We ran PBE0-D3(BJ)//ωB97X-D3(BJ) on the post-reaction complex of the ligand exchange RhCl(PF₃)₂ + AlI₃ → RhI(PF₃)₂ + AlClI₂ in the gas phase (total electron spin 0) (remark: not checked against measurements) and found that its enthalpy relative to the separated reactants at 298 K is -220.0 kJ mol⁻¹.